Simulation summary

formula; symmetry; system; functional; remark; result
AlB2-type niobium diboride; -; -; PBEsol+DMFT; -; "largest lasting moment of a d shell in the paramagnet 0.090 μB; largest instantaneous moment of a d shell 1.678 μB; mass enhancement of the quasiparticles 1.063"
SrIrRh2Ga4; R-3m; -; r²SCAN+D3(BJ)+SOC; -; density of states within about 0.4 eV of the Fermi level 0.377 states/eV per atom
monoclinic Bi2Ge2O7; C2/m; H substitutional on O (H_O) (site 2 of 3), 1/21 substitution; DFT (r2SCAN); -; "lattice constant a 7.333 Å; lattice constant b 8.892 Å; lattice constant c 5.055 Å; mean distance from the doped site to its nearest neighbour 1.563 Å; change in volume per atom 0.439 %"
Ag3Zn2Al6; R-3m; Ga substituting for Al (next to 9 Al and 3 Zn), 1 in 24; BEEF-vdW; -; density of states within about 0.4 eV of the Fermi level 0.330 states/eV per atom
rhombohedral PtRu6(11-20); R-3m; 4.0 Å thick; r²SCAN-L; doubtful: it includes the strain energy of another functional's geometry; surface energy 2.59 J/m2
monoclinic GaSbTe3; P21/m; freestanding sheet, thickness 1 layer; HSE06+D3; -; calculated smallest direct gap 0.981 eV
monoclinic Hf4Se10Ta; C2/m; neutral Cu interstitial (Cu_i), 30-atom supercell, referenced to the pure elements; optB86b-vdW; doubtful: it includes the strain energy of another functional's geometry; defect formation energy 0.51 eV
rhombohedral LaRbSe2(11-20); R-3m; 17.6 Å thick; DFT (PBEsol); -; calculated band gap 1.94 eV